compound	symmetry	system	method	remark	result
thermal-mode ALD of Mo5Si3, step 1 MoF6, step 2 SiH2I2, on the Si-terminated Mo5Si3(110) growth surface	-	doses: 10 Pa for 2 s then 100 Pa for 10 s, with 5 s purges	a mean-field microkinetic model on RPBE//rev-vdW-DF2 (worse than guessing on published processes)	this model missed its lab check; some by-products' volatility is assumed; saturation is unsure, as dense layers rebuild the surface; no growth of Mo5Si3; that may be false, as this functional puts deposition too far uphill	net per-cycle Mo growth at 100 °C 0.00 atoms/nm²; net per-cycle Si growth at 100 °C 0.00 atoms/nm²; net per-cycle Mo growth at 200 °C 0.00 atoms/nm²; net per-cycle Si growth at 200 °C 0.00 atoms/nm²
hydroxylated hexagonal La2O3(0001) at a coverage of 10.0 OH per nm²	-	reaction OH* + NH3 → NH2* + H2O (surface group's replacement), 1.20 nm² cell	RPBE//r2SCAN+rVV10	not checked against measurements; a higher saddle may lie on the way; a lower path may exist; the product isn't quite the equation's; the saddle covers only a later part of the step	activation energy from the adsorbed state 1.25 eV; apparent activation energy (TS relative to the separated reactants) 1.18 eV
TS3 of F⁻ attack on the Si-Ge bond of the Si(GeH3)(OH)2-GeH3 cluster model of SiGe in aqueous solution	-	4 further explicit waters, etchant at 1 mol/L, associative path; at this point: H transfer	ωB97M-V/SMD//B3LYP-D4	-	intrinsic atomic orbital (IAO) charge on the Si center 1.60 e; IAO charge q(Ge) of the leaving atom -0.11 e
ZnInGaO4	R3m	Mn on Zn's site, ordered model, charge +1, 4 unpaired electrons	HSE	its small supercell probably lowers the symmetry	on-site force constant of Mn along the softest direction 14.2 eV/Å²; Mn self-force constant in the principal direction of intermediate stiffness 14.4 eV/Å²; Mn self-force constant along the stiffest principal axis 21.8 eV/Å²
reaction Ru(C6H6)(chd)* + O* → Ru(chd)* + cyclo[CH(O)CHCHCHCHCH]* on Ru(10-11)	-	chd: 1,3-cyclohexadiene	harmonic transition-state theory on optB88-vdW//rev-vdW-DF2	the same calculation in rev-vdW-DF2 missed its lab check on barriers; only an estimate, as no saddle converged	200 °C forward rate constant per site at unit coverages, log10(k/s⁻¹) 2.3; 300 °C forward rate constant per site at unit coverages, log10(k/s⁻¹) 4.2; 400 °C forward rate constant per site at unit coverages, log10(k/s⁻¹) 5.5
SiH3CH3* → SiH2CH3* + H* step on Si-terminated CoSi2(111) at a 1,4-diisopropyl-1,4-diazabutadiene (iPr-dad) precoverage of 0.7 nm⁻²	-	1.49 nm² cell, iPr-dad: 1,4-diisopropyl-1,4-diazabutadiene	harmonic transition-state theory on RPBE//rev-vdW-DF2	DFT didn't follow the whole path; an earlier saddle may be higher; the reactant is unbound in this method, so this means little	log10 of the forward rate constant in s⁻¹ at 200 °C 8.5; log10 of the forward rate constant in s⁻¹ at 300 °C 9.0; log10 of the forward rate constant in s⁻¹ at 400 °C 9.3
4H-carborundum	P6_3mc	scandium substituting for silicon adjacent to beryllium substituting for silicon, 4H polytype, charge 0, spin 1/2, on the quasi-cubic site of Si and the quasi-cubic site of Si, about C1 symmetry, nucleus: Si with 4 C at 1.85 to 1.90 Å, 4.01 Å from the atom with the most spin, mean of 2 alike	HSE	the isotropic part lacks core polarization	A_iso(²⁹Si) -13.2 MHz; anisotropic ²⁹Si hyperfine constant b (A∥ = a + 2b) -1.54 MHz
a-InGaZnO (In:Ga:Zn = 2:3:1)	-	Ga atom (bonded to 4 O; 2.47 Å from the defect) at an O vacancy holding two H (charge +2; as one H on metal and a hydroxyl; the missing O was bonded to 1 In and 2 Ga; nearest metals Ga at 1.8 Å, In at 2.2 Å, Ga at 2.5 Å, Ga at 3.4 Å and Ga at 3.8 Å)	LAK on r2SCAN geometries	such values missed their lab check; a learned potential made the glass	C_Q (e²qQ/h) of ⁷¹Ga 24.4 MHz
the reaction C2H5* → CH3CH* + H* on Al/Cu-terminated θ-CuAl2(101)	-	-	rev-vdW-DF2	-	TS C···H distance (bond cleavage) 1.91 Å; rigid-slab imaginary frequency at the first-order saddle point, given as a positive number 863 cm⁻¹; net QTAIM charge on the adsorbate in the transition state -1.00 e; zero-point energy contribution to the forward activation barrier -0.16 eV
diamond cubic Si	Fd-3m	Bi on Si's site next to S on Si's site, in its lowest form at each charge	r²SCAN	-	trap level E_t − E_v (+1/0) 0.68 eV; pressure coefficient of the (+1/0) transition level relative to the valence band maximum -6 meV/GPa; pressure coefficient of E_C − ε(+1/0) -12 meV/GPa
α-aluminum(III) oxide	R-3c	cobalt substituting for aluminum, net spin 2 μB at charge 0 and 3 μB at charge -1, in a metastable form at charge 0	HISS + one-dimensional multiphonon theory with HSE06 coupling	a lower electronic state was found; from an extrapolated curve; other routes probably dominate; such values missed their lab check badly, and real capture can be far faster	hole capture cross-section σ_p at 300 K via direct multiphonon emission, defect charge q = -1 before capture 1.1e-19 cm²
ZrSi2	Cmcm	C trapped at a vacancy of Si, the lowest of the inequivalent Si sites, C next to 2 Si, including the vacancy's formation, C taken from CH4 with release of H2, removed Si referred to the pure element	RPBE on rescaled r2SCAN geometries	not checked against measurements	solution energy E_sol excluding zero-point energy 3.47 eV; ΔE_sol (with r2SCAN ZPE correction) 2.89 eV
α-cristobalite-type SiO2(101) with a surface OCH3 concentration of 4.9 × 10¹⁸ m⁻²	-	intact adsorbed HfCl4, coverage 0.61 per nm²	r2SCAN on r2SCAN+rVV10 geometries	-	vacuum level (VL) shift due to the adsorbate, referenced to the adsorbate-free surface 0.79 eV
monoclinic zirconium(IV) oxide	P2_1/c	hydrogen interstitial adjacent to chlorine substituting for oxygen, charge +1, spin 1/2, on the O site with 3 Zr at a mean 2.09 Å, about C1 symmetry, nucleus: Zr with 6 O at 2.11 to 2.27 Å and 1 Cl at 2.44 Å, with the most spin	HSE	this charge is never the stable one	local spin population from Voronoi analysis 0.451 electrons; s-projected spin magnetization within the atom's PAW sphere 0.035 electrons; net p-electron spin within the atom's projector augmented-wave sphere -0.001 electrons; d-projected spin magnetization within the atom's PAW sphere 0.341 electrons; atomic f spin population ρ_f (PAW sphere) 0.001 electrons
tungsten hemicarbide	P-31m	beryllium substituting for tungsten	PBEsol on r2SCAN geometries	not checked against measurements	solution energy of Be relative to bulk Be and bulk W 0.88 eV
otherwise unpassivated AlN(10-10) surface	-	reaction NH2* + H* → NH* + H2(g) (elimination from an adsorbed fragment; the group's H leaves with the other site's H) at two bonded surface atoms (Al-NH2 and N-H), 1.23 nm² cell	HSE06-D3(BJ)//r2SCAN+rVV10	not checked against measurements; other bonds change too; the path's product lies well above the lowest; the surface rearranged as it relaxed	product desorption energy 0.16 eV
amorphous In-Ga-Zn oxide (In:Ga:Zn = 5:1:3)	-	In atom (bonded to 5 O; 3.26 Å from the defect) at interstitial H (charge +1; as a hydroxyl; nearest metals Zn at 2.3 Å, Zn at 2.4 Å, Zn at 2.6 Å, In at 2.8 Å and Zn at 3.0 Å)	HSE06 on r2SCAN geometries	such values missed their lab check, which had only other elements; a learned potential made the glass	C_Q (e²qQ/h) of ¹¹⁵In -234 MHz
O vacancy near the o-HfO2(100)/a-SiO2 interface	-	0.3 Å into the orthorhombic HfO2 from interface 2, at a site bonded to 2 Hf + 1 Si, Fermi level at the VBM of orthorhombic HfO2, against O2 molecules	HSE	one site in one model; the defect moves or rebonds away from this site; not converged with the cell's size; not checked against measurements	E_f (q = +2) -2.07 eV
oxidative attack of aqueous H2O2, accompanied by the F⁻ ion, on the Si–Ge bond of the SiGe model cluster Si(OH)3-GeH3	-	3 further explicit waters, etchant at 1 mol/L, its parts already together, multistep oxidation	PBE0-D3(BJ)/SMD//B3LYP-D4	this method missed its lab check	free energy of the product complex with respect to the isolated reactants at 25 °C -457.5 kJ mol⁻¹
amorphous Si3N4 functionalized with NH2 (4.3/nm²) and NH (4.3/nm²)	-	etch step (*N)SiF3 + HCl(g) → *NH + SiClF3(g) (HCl breaking the last Si-N back bond; once the site has reacted with 2 HF; the site also has a dative bond to *NH2), at the Si that starts bonded to F at 1.61, F at 1.61, F at 1.63, N at 1.73 and N at 2.15 Å, whose 1.73 Å bond breaks, 1.16 nm² cell	RPBE//r2SCAN+rVV10	not checked against measurements; its edge-sharing tetrahedra may be unusually reactive; one patch of a glass that a learned potential made; one site of one small amorphous model; the surface is metastable, as it has a lower form	net energy change from isolated reactants to isolated products -0.61 eV
gallium mononitride	-	gallium vacancy defect adjacent to oxygen substituting for nitrogen, net spin 1 μB at charge -1 and 0 μB at charge -2	r²SCAN	such values missed their lab check	emission FWHM at 0 K for hole capture in charge state -2 0.30 eV
an N vacancy near the interface of SiO2 on the polar faces of Al0.25Ga0.75N	-	5.9 Å into the Al0.25Ga0.75N from interface 2, the N face, (000-1), of Al0.25Ga0.75N against SiO2, at a site bonded to 2 Al + 2 Ga, Fermi level at the VBM of Al0.25Ga0.75N, against N2 molecules	HISS	one site in one model; not checked against measurements	E_f (q = +1) 1.62 eV; E_f (q = 0) 5.42 eV; E_f (q = -1) 9.32 eV
a-InGaZnO (In:Ga:Zn = 1:1:4)	-	O atom (bonded to 1 In and 3 Zn; 2.68 Å from the defect) at an O vacancy holding two H (charge 0; as two H on metals; the missing O was bonded to 1 In, 1 Ga and 2 Zn; nearest metals Ga at 1.8 Å, Zn at 2.1 Å, In at 2.4 Å, Zn at 2.6 Å and Ga at 3.3 Å)	r²SCAN	not checked against measurements; a learned potential made the glass; with the core hole its sign may differ	O 1s binding energy shift in the initial-state approximation, relative to the O mean in the pristine film 0.17 eV; change in the atom's initial-state O 1s binding energy on introducing the defect -0.12 eV
H-terminated (111) face of diamond, one H on every top C atom	-	ordered monolayer of the alkene C8H8 (C-H* + R-CH=CH2 → C-CH2CH2R*, R = phenyl), 5.21 molecules per nm², 2 per cell	rev-vdW-DF2	this kind of calculation missed its lab check	film thickness from the topmost atom of the uncoated substrate to the topmost atom of the monolayer, ignoring hydrogen 6.9 Å
bare InP(110)	-	F atom (in F3S, which has no bond to the surface; bonded to S; F-S 1.53 Å) of reacted SF6 (split into F3S (with no bond to the surface), 2 × F (on In) and F (on P)), coverage 0.68 per nm²	HSE06 ΔSCF on r2SCAN+rVV10 geometries	not checked against measurements; other products may be lower; less sure, as electrons probably drifted into a level that the hole pulls down; a charge-transfer final state, so the main line may lie higher	F 1s binding energy shift relative to F bonded to S in gas-phase SF6 -1.47 eV
reaction Al(CH3)(Cp)* → Al(CH3)* + (Cp)* on Al/Ru-terminated RuAl(110)	-	-	rev-vdW-DF2	-	TS Al···C distance (bond cleavage) 2.73 Å; rigid-slab imaginary frequency at the first-order saddle point, given as a positive number 121 cm⁻¹; net QTAIM charge on the adsorbate in the transition state 0.27 e; zero-point energy contribution to the forward activation barrier -0.02 eV
hafnium(III) nitride	Fm-3m	isolated [100] wire in vacuum, 0.62 nm in diameter,, 12 atoms per repeat, as Hf6N6, 300 K, current along the wire	RPBE on rescaled r2SCAN geometries	not checked against measurements	ballistic conductance for a Fermi level shift of -0.2 eV 4.04 G₀; ballistic conductance for a Fermi level shift of -0.1 eV 4.69 G₀; ballistic conductance for a Fermi level shift of +0.1 eV 5.13 G₀; ballistic conductance for a Fermi level shift of +0.2 eV 5.82 G₀
gas-phase reaction Mn(Me-amd)2 → Mn(Me-amd) + Me-amd	-	Me-amd: N,N'-dimethylacetamidinato	a collision-limit estimate on PBE0-D3(BJ)	not checked against measurements	log₁₀ of the upper-bound high-pressure-limit rate coefficient in s⁻¹ at 200 °C -20.0; log₁₀ of the upper-bound high-pressure-limit rate coefficient in s⁻¹ at 300 °C -13.0; log₁₀ of the upper-bound high-pressure-limit rate coefficient in s⁻¹ at 400 °C -8.0
Sn diffusion along the Σ3 (111)[1-10] symmetric tilt grain boundary in bcc Mo	-	-	RPBE	the same calculation in r2SCAN missed its lab check	E_m of the substitutional Sn–Mo vacancy pair along [1-10] 0.92 eV; E_m of the substitutional Sn–Mo vacancy pair along [11-2] 0.92 eV; Sn interstitial/interstitialcy migration energy, [1-10] direction 1.80 eV; Sn interstitial/interstitialcy migration energy, [11-2] direction 1.80 eV
monoclinic hafnium(IV) oxide	P2_1/c	fluorine interstitial adjacent to lanthanum substituting for hafnium, charge -2, atom: Hf with 7 O at 2.00 to 2.32 Å and 1 F at 2.24 Å, 2.2 Å from the defect	r2SCAN ΔSCF	such values missed their lab check, which had only other elements; the frozen core may make Hf's shifts 10 to 20% too large	Hf 4f core-level binding energy shift from the defect-free crystal -0.39 eV; initial-state contribution to the Hf 4f core-level shift relative to the perfect crystal -0.36 eV; core-hole screening component of the hafnium 4f XPS chemical shift vs. the defect-free crystal -0.03 eV
reaction Al(acac)(CH3)2* → Al(acac)(CH3)* + CH3* on Al/Cu-terminated η2-CuAl(001) (axes b < c < a)	-	acac: acetylacetonate	r2SCAN+rVV10//rev-vdW-DF2	the same calculation in rev-vdW-DF2 missed its lab check	activation energy (E_a) relative to the adsorbed reactant state 0.37 eV; transition-state level on the energy profile, with the gas-phase reactant as zero -2.02 eV
a-InZnO (In:Zn = 2:1)	-	In atom (bonded to 5 O; 3.73 Å from the defect) at interstitial H (charge +1; as a hydroxyl; nearest metals In at 2.6 Å, In at 2.7 Å, In at 3.0 Å, In at 3.1 Å and In at 3.1 Å)	LAK on r2SCAN geometries	such values missed their lab check, which had only other elements; a learned potential made the glass; includes a lasting rearrangement of the glass	C_Q (e²qQ/h) of ¹¹⁵In 331 MHz